{"formula": "amorphous phase of GeSe₂", "case": "reaction Se-Se + H2 → Se-H + H-Se of one molecule with one Se-Se bond, at one 2.31 Å bond picked for a low transition state and for a low product, with the attacked Se bonded to 1 Se and 1 Ge, and the leaving Se to 1 Se and 1 Ge at an angle of 100° to the bond", "xc": "r2SCAN+rVV10", "remark": "this method missed its lab check on reaction energies; a learned potential made the glass", "reaction free energy (25 °C, 1 bar of each gas) [eV]": 0.09, "reaction free energy (400 °C, 1 bar of each gas) [eV]": 0.51, "reaction free energy (900 °C, 1 bar of each gas) [eV]": 1.07}
{"formula": "the reaction Ru(CO)4* → Ru(CO)3* + CO* on Al-terminated RuAl(100) precovered with 13.0 H per nm²", "case": "1.07 nm² cell", "xc": "RPBE//rev-vdW-DF2", "remark": "the saddle has no imaginary mode on a rigid slab; the layer rearranges into a higher form than its reference, and a lower one may exist", "apparent activation energy relative to the gas-phase reactant [eV]": -1.31, "transition-state energy relative to that on the clean surface, both referenced to the gas phase [eV]": 0.63}
{"formula": "zirconium disilicide", "sg": "Cmcm, no. 63", "case": "Ir diffusion by exchange with a vacancy, on Zr's site, paired with a Zr vacancy, axes c < a < b", "xc": "RPBE on r2SCAN geometries", "remark": "not checked against measurements; an upper bound; activation energies built on it missed their lab check", "energy barrier for migration parallel to [100] [eV]": 3.60, "upper bound on Em for in-plane migration in (010) [eV]": 3.75, "peak energy of the highest impurity–vacancy exchange step, measured from the most strongly bound impurity–vacancy pair [eV]": 1.94}
{"formula": "the reaction CH3OH* → CH3O* + H* on Rh(111) precovered with 1.9 (Cp) per nm²", "case": "1.57 nm² cell", "xc": "harmonic transition-state theory on rev-vdW-DF2", "remark": "this method missed its lab check on clean surfaces' barriers; any barrier to entering the layer is left out", "log10 of the reactive sticking coefficient at 300 °C, neglecting site blocking by the layer": -3.4}
{"formula": "c-BN:Be (F-43m) with Be_B on 1.56% of B sites, 1.3×10²¹ cm⁻³", "case": "periodic charge-neutral doping, pristine r2SCAN lattice constants, SOC not included", "xc": "LAK on r2SCAN geometries", "remark": "not checked against measurements", "E_VBM − EF of the pure host at equal hole concentration with a homogeneous compensating background charge [eV]": 0.207}
{"formula": "Si(100)-(2×1), with one H on each dimer atom", "case": "Cl atom (bonded to Ta; Cl-Ta 2.32 Å; one of 4 alike) of intact adsorbed TaCl5, coverage 0.85 per nm²", "xc": "PBEsol ΔSCF on r2SCAN+rVV10 geometries", "remark": "not checked against measurements", "core-level Cl 2p3/2 binding-energy shift relative to Cl bonded to Ta in gaseous TaCl₅, a mean over 5 such atoms [eV]": -2.16}
{"formula": "monoclinic hafnium oxide", "sg": "P2₁/c, no. 14", "case": "Sn–Ti complex (SnHf–TiHf), charge -1, spin 1/2, about C1 symmetry, nucleus: O with 1 Hf at 2.01 Å, 1 Sn at 2.02 Å and 1 Ti at 2.06 Å, 2.06 Å from the atom with the most spin", "xc": "DD-PBE0 on HSE06 geometries", "¹⁷O isotropic hyperfine coupling constant [MHz]": 2.66, "anisotropic ¹⁷O hyperfine coupling constant b (A∥ = a + 2b) [MHz]": -0.61, "¹⁷O nuclear quadrupole coupling e²Qq/h [MHz]": -3.02, "atomic spin population (Voronoi partitioning) [electrons]": 0.002}
{"formula": "uncovered (110) surface of GeO₂ with the rutile structure", "case": "ordered monolayer of the amine C18H39N (R-NH2 → RNH2*, R = octadecyl), 3.74 molecules/nm², 2 per cell", "xc": "r2SCAN+rVV10 on rev-vdW-DF2 geometries", "remark": "this kind of calculation missed its lab check; sensitive to the slab's thickness; such changes were mostly too negative", "Φ_coated − Φ_uncoated (step in E_vac at zero band bending) [eV]": -3.32}